First-principles data

[DFT-LDA] CoGe (space group Pm-3m): bulk modulus K = 183 GPa
[GGA-PBEsol] antifluorite Li2S (space group Fm-3m, cubic), at 5 GPa: VRH Poisson's ratio = 0.238, longitudinal sound speed in the polycrystalline material = 7.757 km s⁻¹, polycrystalline transverse sound velocity = 4.550 km s⁻¹, θD from the mean sound velocity = 628.2 K